Computed values

According to PBE+D3(BJ), a 2D form of Ta₂WS₆ (Cm, monoclinic) (1 monolayer) has a work function Φ of 5.9 eV.
According to GGA-PBEsol, the (111) surface of Co (Fm-3m) (10.0 Å film) has a net spin moment of 1.7 μB/atom.
At the GGA-PBE level, the (110) face of YVRu₂ (P4/mmm, tetragonal) (4.4-Å-thick slab) shows a density of states N(E) averaged over approximately E_F ± 0.2 eV of 0.786 states/eV per atom.
At the PBE+D3(BJ) level, a 2D form of ScNbS₄ (P2/m, monoclinic) (1 monolayer) shows a density of states N(E) averaged over approximately E_F ± 0.2 eV of 0.103 states/eV per atom.
At the r2SCAN+D4 level, Sb₄Se₃STe₂ (Pm, monoclinic) shows an atomic volume of 29 Å³ per atom.
According to GGA-PBEsol, Mg2Zn2TeSe3 (R3m) has a C33 of 92.59 GPa, a C44 of 14.91 GPa, a highest Gamma-point phonon wavenumber of the calculated cell of 332.5 cm^-1, a ν_VRH of 0.334, a longitudinal sound speed in the polycrystalline material of 4.139 km s⁻¹ and a transverse acoustic velocity v_T in polycrystalline form of 2.067 km s⁻¹.
At the r²SCAN level, the (001) face of Ru₂GaBi (P2₁, monoclinic) (5.1-Å-thick slab) shows an ionization energy of 4.1 eV.
According to MACE-MPA-0 (machine-learned potential), Co₄HfZrSi₄ (Cmmm, orthorhombic) has an atomic volume of 14 Å³ per atom.
According to GGA-PBE, the (100) face of AgIn (C2/m, monoclinic) (4.9-Å-thick slab) (remark: doubtful) has a density of states N(E) averaged over approximately E_F ± 0.2 eV of 0.464 states/eV per atom.
According to GGA-PBEsol, the (101) face of ScV₄N₅ (P4/mmm, tetragonal) (11.3-Å-thick slab) (remark: doubtful: the cells may differ in a second way, such as a distortion that only some of them made, so their differences needn't come from the stated change) has a work function Φ of 2.6 eV.
According to RPBE, the (001) face of cotunnite-type strontium hydride (7.2-Å-thick slab) has an ionization energy of 4.4 eV.
At the DFT-LDA level, the (112̄0) face of Si₂CGe (P3m1, trigonal) (3.4-Å-thick slab) shows a specific surface energy of 0.6 J m-2.